Calculated properties

Calculations on GeSc2Se (R-3m) with HSE06 hybrid DFT yield a density of states within about 0.4 eV of the Fermi level of 0.143 states/eV per atom.

Calculations on a neutral Fe-on-Zr antisite in Zr2Fe3Ni (R-3m) (24-atom cell) with r2SCAN meta-GGA (remark: not the ground state) yield a density of states within about 0.4 eV of the Fermi level of 0.912 states/eV per atom, a spin polarisation near the Fermi level of -42.94 %, a net spin moment of the cell of 24.04 μB and a largest spin moment on one atom of 2.842 μB.

Calculations on AlBN2 (Imm2) with r2SCAN+D4 yield a calculated widest gap near the Fermi level of 2.950 eV and a calculated gap between filled and empty levels of 2.950 eV.

Calculations on a (100)-oriented surface of Ag4Ge2Sr (Cmmm) (film thickness 4.4 Å) with HSE06 hybrid DFT (remark: doubtful: it includes the strain energy of another functional's geometry) yield a surface energy of 0.9 J/m2.

With r2SCAN meta-GGA, we obtain for the point defect Pb_Ir in Al2CuIr (Cmme) (Pb doping level: 12.5%) a lattice constant a of 5.241 Å, a lattice constant b of 7.914 Å, a lattice constant c of 5.349 Å, a mean distance from the doped site to its 14 nearest neighbours of 2.929 Å and a change in volume per atom of 4.353 %.

Calculations on a neutral N vacancy in Sr2IrN2 (I4/mmm) (25-atom cell) with HSE06 hybrid DFT yield a density of states within about 0.4 eV of the Fermi level of 0.478 states/eV per atom.

With DFT (PBEsol), we obtain for the neutral point defect V_La (site 3 of 5) in BiLa14Mg (P4/mmm) (32-atom supercell) a density of states within about 0.4 eV of the Fermi level of 1.414 states/eV per atom.

Calculations on Ca4NiS6 (R-3c) with optPBE-vdW yield an electron effective mass of 0.35 m_e.